[r2SCAN ΔSCF on r2SCAN+rVV10 geometries] bare Cu(111), surface Cu atom (bonded to 9 Cu, and to Mo of the adsorbate; 0.2 Å below the adsorbate-free surface's top heavy atom) beside intact adsorbed MoO2Cl2, coverage 1.14 per nm² (remark: its lab check passed, but had no case like this; partly dissociated, with a bond stretched by over 18%; at best metastable, as a reacted form is lower): core-level Cu 2p3/2 binding energy (from the Fermi level, calibrated to one measured line) = 933.05 eV, core-level Cu 2p3/2 binding-energy shift (relative to the substrate's own line) = 0.24 eV, initial-state part of the Cu 2p3/2 shift (relative to the substrate's own line) = 0.36 eV, final-state (screening) part of the Cu 2p3/2 shift (relative to the substrate's own line) = -0.12 eV